DFT results

Crystal & Symmetry & Case & Theory & Remark & Result \\
\hline
MgZn5Sb4 & P-42m & at 4.5 GPa & LDA & - & volume 22.8 Å³/atom \\
InGa4AlP6 & R3 & - & PBEsol & - & lattice constant a 6.734 Å; lattice constant c 19.22 Å; density 4.003 g/cm³; mean distance to the nearest neighbour 2.370 Å; shortest distance from Ga to its first shell of neighbours 2.340 Å; longest distance from Ga to its first shell of neighbours 2.389 Å \\
magnesium sulfide (MgS) & F$\bar{4}$3m, No. 216 & - & HSE06 & - & calculated band gap 4.56 eV \\
Pb$_{2}$ZrNbO$_{6}$ & Fm$\bar{3}$m, No. 225 & - & PBE & - & density of states within about 0.2 eV of the Fermi level 0.356 states/eV per atom \\
PbZnTe$_{2}$ & - & nanosheet & PET-MAD-S 1.6 (machine-learned potential) & - & lowest optical phonon at the zone centre (negative if imaginary) 22.19 cm⁻¹ \\
Cd$_{2}$Ga$_{2}$O$_{5}$ & P$\bar{3}$m1, No. 164 & at 4 GPa & rev-vdW-DF2 & - & lattice constant a 3.096 Å; lattice constant c 12.33 Å; density 7.207 g/cm³; mean distance to the nearest neighbour 2.119 Å \\
Sr$_{2}$GaSbO$_{6}$ & I4/m, No. 87 & - & PBEsol & - & volume 12.2 Å³/atom \\
Na2AgSn & P63/mmc & - & PBE & without LO-TO splitting & highest zone-center phonon 159 cm-1 \\
PbTiTe$_{3}$ & Amm2, No. 38 & - & MACE-MPA-0 (machine-learned potential) & doubtful: it relaxed to a cell whose proportions differ from the given one's by over 8% & volume 35.3 Å³/atom \\
ordered Nb$_{0.5}$Ta$_{0.5}$SSe & P3m1, No. 156 & -3% biaxial strain in the (0001) plane & PBE+D3(BJ) & - & strain normal to the (0001) plane 0.992 % \\
MoReS$_{2}$Se$_{2}$ & P$\bar{6}$m2, No. 187 & at 6 GPa & LDA & - & calculated band gap 0.00 eV \\
orthorhombic dicalcium silicide & - & +1.8% shear strain between [100] and [010] & r2SCAN & without LO-TO splitting & highest zone-center phonon 270 cm-1 \\